amorphous InGaZnO4 (cooled at 3 K/ps), Ga atom (neighbours O at 1.83, 1.90, 1.95 and 2.05 Å; H at 1.70 Å; nearest metal Zn at 2.90 Å; 1.7 Å from the defect) at interstitial H (charge -1; as H on metal; nearest metals Ga at 1.7 Å, Zn at 1.9 Å, Ga at 2.4 Å, Ga at 2.6 Å and Ga at 3.2 Å) by HSE06 on r2SCAN geometries (remark: such values missed their lab check; a learned potential made the glass; usually not the lowest form at this charge) → nuclear quadrupole coupling constant C_Q of ⁷¹Ga 10.6 MHz, electric-field-gradient (EFG) asymmetry η 0.68